Simulation summary

mBEEF run on TlKO₂(112̄0) surface (R3̄m), 3.4 Å thick film finished: electron affinity = 2.82 eV
rev-vdW-DF2 run on Zn₅Mg₂S₇ (R3m), Mg-site Cd (site 2 of 2), substituted fraction x = 1/6 (remark: doubtful: it includes the strain energy of another functional's geometry) finished: energy of substitution = 1.81 eV
DFT (PBEsol) run on Sn₄CoFe(100) surface (I422), 9.5 Å thick film finished: surface energy σ = 1.06 J/m^2
DFT (PBEsol) run on NbMoN2 (P63/mmc), (11-20) surface, 7.2 Å film finished: vacuum work function = 3.89 eV